Calculated properties

1. Mg4PdAu3Al2 (C2): optB86b-vdW (remark: doubtful: it includes the strain energy of another functional's geometry) energy relative to the composition-weighted average of Mg$_{2}$Pd$_{2}$Al and Mg$_{2}$Au$_{2}$Al in their Immm forms -8.477 meV/atom